Calculated properties

compound, symmetry, case, functional, remark, result
Al–Cl bond cleavage (Al(Me-amd)Cl* → Al(Me-amd)* + Cl*) on the Al/Sc termination of Al3Sc(111), -, "Me-amd: N,N'-dimethylacetamidinate", optB88-vdW//rev-vdW-DF2, the same calculation in rev-vdW-DF2 missed its lab check, activation energy (Ea) relative to the adsorbed reactant state 0.32 eV
gas-phase dissociation 1-C4H8 → C2H5 + C2H3, -, parent molecule: 1-butene, CCSD(T)//ωB97X-D3(BJ), not checked against measurements, bond dissociation energy (BDE) at 0 K 4.22 eV
interstitial chlorine in amorphous indium zinc oxide (In:Zn = 1:3), -, "charge -1, as a chloride ion, with Cl bonded to Zn at 2.23 Å, Zn at 2.63 Å", DFT-r2SCAN, a learned potential made the glass, highest harmonic wavenumber of the defect with the host atoms frozen 313 cm⁻¹; Bader effective charge of that Cl -0.69 e
HfO₂ in the centrosymmetric orthorhombic Pbcn structure with vanadium substituting for 6.25% of the cations and nitrogen for 3.12% of the anions, -, "zero stress, one Hf₃₀V₂O₆₂N₂ special quasirandom structure (SQS)", r²SCAN+rVV10, -, cell volume divided by the number of cation sites 35.97 Å3
an O vacancy near the interface of amorphous SiO2 on amorphous InGaZnO4, -, "0.3 Å into the amorphous SiO2 from interface 1, total charge 0, reaction: the O vacancy + H2 → 2 H on its cations", r²SCAN + transition-state theory with a kT/h prefactor, one path at one site in one model; may include a change elsewhere in the stack; not checked against measurements, "log10 kf (kf in s⁻¹, ZPE-corrected) at 125 °C -2.7; log10 kf (kf in s⁻¹, ZPE-corrected) at 400 °C 3.9; base-10 logarithm of the reverse rate constant (s⁻¹) including zero-point energy at 125 °C -13.9; base-10 logarithm of the reverse rate constant (s⁻¹) including zero-point energy at 400 °C -2.7"
interstitial hydrogen in amorphous indium gallium oxide (In:Ga = 1:2), -, "charge: -1, geometry: hydroxyl, O–Ga: 1.85 Å, O–In: 2.25 Å, H to next O: 1.99 Å", DFT-r2SCAN, a learned potential made the glass; this method's wavenumbers just missed their lab check, harmonic O–H bond-stretching wavenumber 3569 cm⁻¹; d(O–H) 0.973 Å; net atomic charge of H from Bader analysis 0.61 e
gaseous Al(C2H5)2(CH3O), -, 10 Pa in 100 Pa of N2, unimolecular rate theory on ωB97M(2)//PBE0-D3(BJ), the same calculation in ωB97M-V missed its lab check on main-group rates, "log10 of the total first-order rate constant for one-step unimolecular decomposition, in s⁻¹, at 100 °C -9.8; log10 of the total first-order rate constant for one-step unimolecular decomposition, in s⁻¹, at 200 °C -5.0; log10 of the total first-order rate constant for one-step unimolecular decomposition, in s⁻¹, at 300 °C -1.9; log10 of the total first-order rate constant for one-step unimolecular decomposition, in s⁻¹, at 400 °C 0.3; T(k_tot = 0.01 s⁻¹) for one-step unimolecular decomposition 295 °C"
non-crystalline SiO₂ with 4.1 surface OH groups per square nanometer, -, "NH3 adsorbed on a full inhibitor layer of (dimethylamino)trimethylsilane (bound by SiMe3(NMe2) + H* → SiC3H9* + C2H7N; 2.8 per nm²), simulation cell cross-section 1.45 nm²", transition-state theory on ωB97M-V//r²SCAN+rVV10, r2SCAN+rVV10 missed its lab check on layers' densities and losses; one patch of a glass that a learned potential made; the slab has a lower form, Arrhenius Ea for molecular desorption at 250 °C 0.25 eV; log10 of the rate coefficient for molecular desorption in s⁻¹ at 150 °C 12.0; log10 of the rate coefficient for molecular desorption in s⁻¹ at 250 °C 12.5; log10 of the rate coefficient for molecular desorption in s⁻¹ at 350 °C 12.9; log10 of the rate coefficient for molecular desorption in s⁻¹ at 450 °C 13.2
W_Cu substitutional defect in amorphous Cu₅₀Ta₅₀, -, averaged over sites, PBEsol on r²SCAN geometries, not checked against measurements; a learned potential made the glass; only 2 sites gave a value, substitution energy relative to bulk W and bulk Cu 0.67 eV
polar orthorhombic ZrO₂ (space group 29) with cation-site Cr at 18.8% and compensating O vacancies on 4.69% of the O sublattice, -, "zero stress, one Zr₂₆Cr₆O₆₁ special quasirandom structure (SQS)", DFT-HSE06, the polar phase is strongly distorted; linear only in small fields, "mean strain-clamped static permittivity, electronic plus ionic 25.8; static dielectric constant along the long a axis at fixed strain 21.5; clamped static relative permittivity along b 25.3; low-frequency dielectric constant along [001], the polar axis, at constant strain 30.7"
reaction Hf(N(CH3)2)2* → Hf(CH3NCH2)(N(CH3)2)* + H* on Si-terminated HfSi(210) (axes b < c < a), -, -, r²SCAN+rVV10//rev-vdW-DF2, this method puts whole depositions too far uphill, energy of reaction with all species adsorbed separately 0.03 eV
the reaction CH3CH* → CH2CH* + H* on Ru(10-15), -, -, harmonic transition-state theory on rev-vdW-DF2, this method missed its lab check on barriers, log10 of the forward rate constant in s⁻¹ at 200 °C 10.8; log10 of the forward rate constant in s⁻¹ at 300 °C 11.0; log10 of the forward rate constant in s⁻¹ at 400 °C 11.2; log10 of the reverse reaction rate per site in s⁻¹ at unit coverages and 300 °C 6.8
HCl* + O* → OH* + Cl* on the aluminum-terminated (110) surface of Al₃Ti, -, -, optB88-vdW//rev-vdW-DF2, not checked against measurements, energy of reaction with all species adsorbed separately -0.55 eV
Al, Fm3̄m, "constant hydrostatic P = 8 GPa, tension ∥ [100], other σij relaxed, σ and ε referenced to the state under P alone", DFT-r2SCAN, -, true tensile stress at 15% strain 15.9 GPa
loss of F⁺ from gas-phase Si(CF₃)F⁺ leaving neutral Si(CF₃), -, -, ωB97M-V//ωB97X-D3(BJ), not checked against measurements, dissociation energy (T = 0 K) 14.06 eV
aqueous-phase HF attack on a Ge(GeH₃)(OH)₂–H cluster representing germanium with cleavage of the Ge–H bond, -, "3 additional explicit H₂O, etchant at 1 mol L⁻¹, associative reaction path", B3LYP-D4/C-PCM, this method missed its lab check; ωB97M-V's barriers for Ge and SiGe are far above those from measured etch rates, G(top) − G(bottom) at 25 °C for the two points that set the ωB97M-V barrier 117.0 kJ mol⁻¹
gaseous Al(allyl)2, -, name: bis(allyl)aluminium, ωB97X-D3(BJ), -, shortest Al–C bond length (central atom to ligand) 1.994 Å; maximum Al–C distance (central atom to ligand) 3.731 Å; allyl-Al-allyl angle 94 degrees
gas-phase ion-pair formation e⁻ + SiH3(OMe) → SiH3⁻ + OCH3⁺ (rearranged) + e⁻, -, -, B2GP-PLYP-D3(BJ)//ωB97X-D3(BJ), not checked against measurements, 0 K thermochemical threshold energy 10.62 eV
atomic Si(ads) on the Si-terminated (001) plane of MnP-type RhSi, -, "lowest-energy termination, no surface reconstruction", r²SCAN + transition-state theory with r²SCAN vibrations, this method missed its lab check on pure metals' adatoms; its lowest form is Si vacancy plus 2 × Si adatom; a lower path may exist; a lower form of the defect may exist; this ideal face wouldn't be stable in equilibrium, "log10 of the surface-defect hopping diffusivity in cm²/s at 300 °C, transverse to [010] -12.0"
amorphous In-Ga-Zn-O (In:Ga:Zn = 1:1:2), -, "Ga atom (bonded to 4 O; 3.00 Å from the defect) at an O vacancy (charge +2; the missing O was bonded to 1 In and 2 Ga; nearest metals In at 2.2 Å, Ga at 3.0 Å, Ga at 3.0 Å, Zn at 3.1 Å and Ga at 3.4 Å)", DFT-r2SCAN, "not checked against measurements; a learned potential made the glass; without the cell's charged background, about 0.2 eV higher per unit of positive charge; with the core hole its sign may differ", Ga 1s XPS binding energy shift (initial-state approximation) referenced to the mean of all Ga sites in the defect-free film 0.36 eV; change in the atom's initial-state Ga 1s binding energy on introducing the defect 0.60 eV
[Co(C₄H₅O₆)(H₂O)₄]⁺ = [Co(C₄H₄O₆)(H₂O)₃] + H₂O + H⁺ (aqueous), -, "ligand, in any protonation state: L-tartrate", r²SCAN-D4/SMD//B3LYP-D4 with no outer waters and a literature proton hydration energy, the same calculation in ωB97M-V/SMD missed its lab check; the method's mean absolute error on like measurements is 4.0 log units, −log₁₀ Ka (T = 25 °C) -0.3
an isolated pair of neutral Zr and Te atoms, -, lowest electronic state found, scalar-relativistic r²SCAN, -, highest occupied molecular orbital energy at a separation of 2.4 Å -4.35 eV
Ta, Im-3m, "free-standing 0.48 nm thick (111) film, 5 atomic layers", RPBE on rescaled r²SCAN geometries, functionals differ widely on its moments, max. site magnetic moment 0.00 μ_B
gas-phase reaction SnMe2F2 → SnMe2F + F, -, -, a collision-limit estimate on r²SCAN-D4//PBE0-D3(BJ), not checked against measurements, log10 of an upper bound on the high-pressure rate constant in s⁻¹ at 200 °C -37.8; log10 of an upper bound on the high-pressure rate constant in s⁻¹ at 300 °C -28.2; log10 of an upper bound on the high-pressure rate constant in s⁻¹ at 400 °C -21.4